cubic perovskite CsMnCl3; SCAN (remark: doubtful: it includes the strain energy of another functional's geometry); heat of formation -1.9 eV atom⁻¹; vs observed: CsMnCl3 (CsMnCl3-I, rhombohedral, R-3m): formation enthalpy -1.984 eV/atom (298 K, solution calorimetry)
Cs2Li2ZrSe4 in C222; hybrid DFT (HSE06); heat of formation -1.5 eV atom⁻¹
SrMnWO6 in P312; SCAN+rVV10; heat of formation -2.6 eV atom⁻¹
Ba2ZrTaO6 in Fm-3m; SevenNet-l3i5 (machine-learned potential); heat of formation -3.1 eV atom⁻¹
CsTlCu2Cl4 in I222; hybrid DFT (HSE06) (remark: doubtful: it relaxed to a cell whose proportions differ from the given one's by over 8%); heat of formation -1.1 eV atom⁻¹
Ir6LiAl5 in Cmmm; DFT (PBEsol); heat of formation -0.9 eV atom⁻¹
Rb2SrZn2S4 in C2/m; vdW-DF2; heat of formation -1.6 eV atom⁻¹
RuMn in P4/mmm; RPA@PBEsol (remark: doubtful: it includes the strain energy of another functional's geometry); heat of formation 0.0 eV atom⁻¹
Sb8Te3 in R-3m; r²SCAN+rVV10; heat of formation -0.1 eV atom⁻¹
delafossite AgScO2 in R-3m; DFT (r2SCAN); heat of formation -2.5 eV atom⁻¹
Hf3Mn2Pd in P4/mmm; MACE-MPA-0 (machine-learned potential); heat of formation -0.4 eV atom⁻¹
CoNi7 in I4/mmm; PET-OMat-S (machine-learned potential); heat of formation 0.0 eV atom⁻¹
Hf2Nb3MoN6 in Amm2; DFT (PBEsol); heat of formation -1.3 eV atom⁻¹
C4H9N7 in P21/m; PBEsol+D3(BJ) (remark: doubtful: it includes the strain energy of another functional's geometry); heat of formation -0.1 eV atom⁻¹
CdI2-type NiTe2; hybrid DFT (HSE06) (remark: doubtful: it includes the strain energy of another functional's geometry); heat of formation -0.3 eV atom⁻¹; vs observed: formation enthalpy -21 kcal/mol (298 K)
MoPt4 in R-3m; DFT (r2SCAN); heat of formation -0.1 eV atom⁻¹
ordered Ga0.5Al0.5S in I4/mcm; LAK; heat of formation -0.9 eV atom⁻¹
Mn2AlGa in P4/mmm; SevenNet-l3i5 (machine-learned potential); heat of formation -0.2 eV atom⁻¹
Al2RuCu2 in I4/mmm; DFT (r2SCAN); heat of formation -0.5 eV atom⁻¹
CaPtP6 in C2/m; DFT (PBEsol); heat of formation -0.4 eV atom⁻¹
NbMoSe4 in Cmm2; PET-MAD-S 1.6 (machine-learned potential) (remark: doubtful: it includes the strain energy of another functional's geometry); heat of formation -0.9 eV atom⁻¹
Sc3CoCd in P63/mmc; hybrid DFT (HSE06) (remark: doubtful: it includes the strain energy of another functional's geometry); heat of formation -0.1 eV atom⁻¹
YPd2Zn3 in P6/mmm; DFT (r2SCAN); heat of formation -0.7 eV atom⁻¹
LiUO3 in R-3c; DFT (r2SCAN); heat of formation -3.2 eV atom⁻¹; vs observed: LiUO3 (R3c): formation enthalpy -1522.3 kJ/mol (298.15 K, solution calorimetry)